Calculated properties

CdZnSnSb2Te (P3m1), temperature: 300, doping: 20 by scattering in proportion to the density of states in r2SCAN -> n-type Seebeck coefficient S (n = 10²⁰ cm⁻³, T = 300 K, scattering rate ∝ DOS) -44 uV/K, Seebeck coefficient α at room temperature for 10²⁰ cm⁻³ hole doping with relaxation time τ ∝ 1/DOS -46 uV/K